DFT results

* CaZrP (P4/nmm): HSE06 hybrid DFT (remark: doubtful: it includes the strain energy of another functional's geometry) formation energy -1.02 eV per atom
* InAl2PAs2 (Imm2, No. 44), at 1 GPa: GFN1-xTB (tight binding) volume 22.5 Å^3/atom
* SrSn4Se5 (Immm): r2SCAN meta-GGA calculated bandgap 0.34 eV
* Fe2CuAl3 (P4/mmm, No. 123): DFT (PBEsol) total magnetic moment per atom 0.06 μB/atom
* beta-Co2As2O7 (C2/m, No. 12): r2SCAN meta-GGA (remark: doubtful: two programs disagree under PBEsol) lowest optical-branch frequency at the BZ center (negative for an imaginary mode) -313.9 1/cm
* In3AlPAs3 (P3m1, No. 156): DFT (PBEsol) formation energy -0.23 eV per atom
* gamma-MoC (P-6m2), +2% biaxial strain in the (10-10) plane: DFT (PBEsol) (remark: without LO-TO splitting) ω_max(Γ) 581 1/cm
* CoPt3 (C2/m, No. 12), +3.6% biaxial strain in the (001) plane, other dimensions held: MEAM (force field) (remark: without LO-TO splitting) ω_max(Γ) 166 1/cm
* CaPb2F6 (Immm, No. 71): SevenNet-0 (machine-learned potential) volume 16.5 Å^3/atom
* spinel MgGa2O4: DFT (PBEsol) formation energy -2.25 eV per atom
* Sr4HfPbO8 (P2/m, No. 10): DFT (PBEsol) ⟨ε∞⟩ 4.346, n∞ (orientational average) 2.085
* Be4CdZn3Te8 (P3m1, No. 156): PET-MAD-S 1.6 (machine-learned potential) (remark: without LO-TO splitting) ω_max(Γ) 478 1/cm